First-principles data

Crystal	Space group	Case	Method	Remark	Result
BF3 on the Si(100)-(2×1):H surface, one H on every dimer atom	-	0.85 intact molecules per nm²	HSE06-D3//r2SCAN+rVV10	not checked against measurements	adsorption energy (negative if bound) -0.19 eV
LiCaPb	#187	geometry optimized at the r²SCAN level	r2SCAN+SOC	-	mean Fermi velocity 4.00 ×10⁵ m/s
amorphous In-Ga-Zn oxide (In:Ga:Zn = 5:1:6)	-	Ga atom (bonded to 5 O; 3.66 Å from the defect) at an O vacancy holding one H (charge -1; as H on metal; the missing O was bonded to 1 In and 3 Zn; nearest metals Zn at 1.6 Å, Zn at 1.8 Å, In at 2.0 Å, Zn at 2.2 Å and Zn at 3.1 Å)	r2SCAN	not checked against measurements; a learned potential made the glass; it may ionize in a larger cell; metals trap two of the electrons, and in HSE06 such forms are almost never as stable as charge +1; without the cell's charged background, about 0.2 eV higher per unit of positive charge; with the core hole its sign may differ	initial-state Ga 1s binding-energy shift (relative to its element's mean in the defect-free film) -0.07 eV; initial-state Ga 1s binding-energy shift (relative to the same atom without the defect) -0.11 eV
RhSn4	#142	geometry optimized at the r²SCAN level	PBEsol + Boltzmann transport with a constant mean free path	not checked against measurements	transverse orbital magnetoresistance Δρ/ρ (averaged over three axes, with field times mean free path at 100 T nm) 8.1 %; transverse orbital magnetoresistance Δρ/ρ (averaged over three axes, with field times mean free path at 1000 T nm) 120 %; longitudinal orbital magnetoresistance Δρ/ρ (averaged over three axes, with field times mean free path at 100 T nm) 3.3 %; longitudinal orbital magnetoresistance Δρ/ρ (averaged over three axes, with field times mean free path at 1000 T nm) 37 %
Cl + Ni system (two neutral atoms in free space)	-	ΔE = E_pair − ΣE_atom, lowest electronic state identified	scalar-relativistic Hartree-Fock	not checked against measurements	interaction energy (0.5 Å apart) 913.7 eV; interaction energy (0.6 Å apart) 515.2 eV; interaction energy (0.7 Å apart) 281.6 eV; interaction energy (0.8 Å apart) 160.3 eV; interaction energy (0.9 Å apart) 96.70 eV; interaction energy (1 Å apart) 61.56 eV
Ti segregated to the coincidence interface between Mo(110) and body-centered cubic Ta(110)	-	0.63 nm² of interface per solute atom, supercell with 9:8 surface cells, rotation angle 19.5°, in-plane strains in Ta of 1.1% and 1.1%	PBEsol	the same calculation in r2SCAN missed its lab check; an idealized interface, with no sites tried inside the Ta; an atom of the conductor has entered the other material	Rice-Wang change in the work of separation per solute atom (negative if embrittling) (solute on the Mo fracture surface) -0.20 eV
coherently strained Al0.25Ga0.75N on GaN(0001)	-	Al atom (bonded to 1 H at 1.77 Å and 4 N at 1.92 to 2.00 Å; bonded to the added H; 4.2 Å into the Al0.25Ga0.75N from the interface at the Ga face (0001) of GaN) at interstitial H (charge -1; 4.8 Å into the Al0.25Ga0.75N from the interface at the Ga face (0001) of GaN) in a stack	r2SCAN ΔSCF on HSE06 geometries	atoms' shifts narrowly missed their lab check; one small model of the interface; the alloy is an ordered stand-in; the frozen core made Al's shifts 12% off in test molecules	core-level Al 2p binding-energy shift (relative to the mean line inside the Al0.25Ga0.75N without the defect) -0.58 eV
wurtzite aluminum nitride	-	interstitial B (B_i), q = +3	PBEsol	from a small supercell, whose images affect the defect strongly	on-site force constant of B (softest direction) 14.2 eV/Å²; on-site force constant of B (intermediate direction) 33.1 eV/Å²; on-site force constant of B (stiffest direction) 33.1 eV/Å²